| formula | space group | theory | result |
|---|---|---|---|
| Zn3Ga3Al | R-3, No. 148 | r²SCAN | Bader volume averaged over Zn sites 15.2 Å³; Bader volume averaged over Ga sites 17.4 Å³; Bader volume averaged over Al sites 13.3 Å³ |
| YSc2AgC | P4/mmm | r²SCAN | Bader volume averaged over Y sites 16.5 Å³; Bader volume averaged over Sc sites 12.7 Å³; Bader volume averaged over Ag sites 39.5 Å³; Bader volume averaged over C sites 18.8 Å³ |
| La2Mo2O9 | P1, No. 1 | r²SCAN | Bader volume averaged over La sites 18.1 Å³; Bader volume averaged over Mo sites 10.0 Å³; Bader volume averaged over O sites 14.4 Å³ |
| Zr2CrCoIr2Al2 | P-4m2, No. 115 | r²SCAN | Bader volume averaged over Zr sites 12.5 Å³; Bader volume averaged over Cr sites 13.7 Å³; Bader volume averaged over Co sites 14.8 Å³; Bader volume averaged over Ir sites 27.6 Å³; Bader volume averaged over Al sites 7.9 Å³ |
| BaMg(CO3)2 | R-3, No. 148 | r²SCAN | Bader volume averaged over Ba sites 23.9 Å³; Bader volume averaged over Mg sites 4.6 Å³; Bader volume averaged over C sites 3.3 Å³; Bader volume averaged over O sites 14.5 Å³ |
| MgMnPdAu | F-43m, No. 216 | r²SCAN | Bader volume averaged over Mg sites 5.4 Å³; Bader volume averaged over Mn sites 12.0 Å³; Bader volume averaged over Pd sites 21.8 Å³; Bader volume averaged over Au sites 25.3 Å³ |
| CsAcMnSe3 | Cmcm, No. 63 | r2SCAN+rVV10 | Bader volume averaged over Cs sites 40.0 Å³; Bader volume averaged over Mn sites 15.4 Å³; Bader volume averaged over Ac sites 25.7 Å³; Bader volume averaged over Se sites 42.0 Å³ |
| SrRh2Ge2 | I4/mmm, No. 139 | r²SCAN | Bader volume averaged over Sr sites 17.9 Å³; Bader volume averaged over Rh sites 19.8 Å³; Bader volume averaged over Ge sites 19.0 Å³ |
| AgAu6Sn | Amm2, No. 38 | r²SCAN | Bader volume averaged over Ag sites 15.7 Å³; Bader volume averaged over Au sites 18.8 Å³; Bader volume averaged over Sn sites 17.1 Å³ |
| C6H4CuN6O2 | P21/m | r2SCAN+rVV10 | Bader volume averaged over Cu sites 9.6 Å³; Bader volume averaged over C sites 8.6 Å³; Bader volume averaged over O sites 16.7 Å³; Bader volume averaged over N sites 13.1 Å³; Bader volume averaged over H sites 5.6 Å³ |
| YZnGa2 | Cmcm, No. 63 | r²SCAN | Bader volume averaged over Y sites 16.2 Å³; Bader volume averaged over Zn sites 17.4 Å³; Bader volume averaged over Ga sites 20.7 Å³ |
| Ba6IrPd2 | Pnnm, No. 58 | r²SCAN | Bader volume averaged over Ba sites 43.0 Å³; Bader volume averaged over Ir sites 45.1 Å³; Bader volume averaged over Pd sites 47.2 Å³ |
| TlAg3HfS4 | P-43m, No. 215 | r2SCAN+rVV10 | Bader volume averaged over Tl sites 35.2 Å³; Bader volume averaged over Ag sites 24.2 Å³; Bader volume averaged over Hf sites 13.7 Å³; Bader volume averaged over S sites 29.4 Å³ |
| TlCuHgSe2 | P2/c | r2SCAN+rVV10 | Bader volume averaged over Tl sites 30.3 Å³; Bader volume averaged over Cu sites 17.4 Å³; Bader volume averaged over Hg sites 24.2 Å³; Bader volume averaged over Se sites 29.7 Å³ |
| Ca6Ag5Ge | Cmmm, No. 65 | r²SCAN | Bader volume averaged over Ca sites 14.9 Å³; Bader volume averaged over Ag sites 33.9 Å³; Bader volume averaged over Ge sites 37.9 Å³ |
| Sr(HF2)2 | Fddd | r²SCAN | Bader volume averaged over Sr sites 16.3 Å³; Bader volume averaged over H sites 0.9 Å³; Bader volume averaged over F sites 17.0 Å³ |
| HgVAsO6 | P312, No. 149 | r²SCAN | Bader volume averaged over Hg sites 17.6 Å³; Bader volume averaged over V sites 6.2 Å³; Bader volume averaged over As sites 5.8 Å³; Bader volume averaged over O sites 12.4 Å³ |
| Sc11Nb3O24 | P1 | r²SCAN | Bader volume averaged over Sc sites 8.4 Å³; Bader volume averaged over Nb sites 9.0 Å³; Bader volume averaged over O sites 12.9 Å³ |
| Ba3Ge2As4 | C2/c, No. 15 | r2SCAN+rVV10 | Bader volume averaged over Ba sites 29.1 Å³; Bader volume averaged over Ge sites 21.0 Å³; Bader volume averaged over As sites 37.5 Å³ |
| Rh2CoGa | Fm-3m, No. 225 | r²SCAN | Bader volume averaged over Rh sites 15.8 Å³; Bader volume averaged over Co sites 10.2 Å³; Bader volume averaged over Ga sites 10.7 Å³ |
| Fe2ZrGe | Fm-3m, No. 225 | r²SCAN | Bader volume averaged over Fe sites 13.3 Å³; Bader volume averaged over Zr sites 13.1 Å³; Bader volume averaged over Ge sites 16.9 Å³ |
| C5H4O2N2 | P21/m, No. 11 | r2SCAN+rVV10 | Bader volume averaged over C sites 8.2 Å³; Bader volume averaged over H sites 4.5 Å³; Bader volume averaged over O sites 17.1 Å³; Bader volume averaged over N sites 14.4 Å³ |
| Mn2Rh3Ir2 | C2/m | r²SCAN | Bader volume averaged over Mn sites 9.7 Å³; Bader volume averaged over Rh sites 14.6 Å³; Bader volume averaged over Ir sites 16.7 Å³ |
| Ni4CBi2 | I4/mmm, No. 139 | r²SCAN | Bader volume averaged over Ni sites 12.0 Å³; Bader volume averaged over C sites 8.0 Å³; Bader volume averaged over Bi sites 24.1 Å³ |
| TlHg2UCl6 | Fm-3m, No. 225 | r2SCAN+U | Bader volume averaged over Tl sites 33.5 Å³; Bader volume averaged over Hg sites 50.6 Å³; Bader volume averaged over U sites 17.3 Å³; Bader volume averaged over Cl sites 34.9 Å³ |
| Cs3CeF6 | Fm-3m, No. 225 | r2SCAN+U | Bader volume averaged over Cs sites 39.8 Å³; Bader volume averaged over Ce sites 18.1 Å³; Bader volume averaged over F sites 20.3 Å³ |
| LaVSi | P4/nmm, No. 129 | r²SCAN | Bader volume averaged over La sites 26.8 Å³; Bader volume averaged over V sites 13.0 Å³; Bader volume averaged over Si sites 25.7 Å³ |
| Ba3Ir2O9 | R-3c, No. 167 | r²SCAN | Bader volume averaged over Ba sites 22.4 Å³; Bader volume averaged over Ir sites 10.7 Å³; Bader volume averaged over O sites 12.8 Å³ |
| Sm3NiSi2 | Pnma, No. 62 | r²SCAN | Bader volume averaged over Sm sites 21.1 Å³; Bader volume averaged over Ni sites 18.2 Å³; Bader volume averaged over Si sites 28.8 Å³ |
| VCoRu2 | P4/mmm | r²SCAN | Bader volume averaged over V sites 9.0 Å³; Bader volume averaged over Co sites 11.2 Å³; Bader volume averaged over Ru sites 15.2 Å³ |
| Ti6NbMn2 | C2/m, No. 12 | r²SCAN | Bader volume averaged over Ti sites 13.7 Å³; Bader volume averaged over Nb sites 19.1 Å³; Bader volume averaged over Mn sites 19.0 Å³ |
| LaGaSb2 | P6/mmm, No. 191 | r2SCAN+rVV10 | Bader volume averaged over La sites 22.9 Å³; Bader volume averaged over Ga sites 19.3 Å³; Bader volume averaged over Sb sites 33.5 Å³ |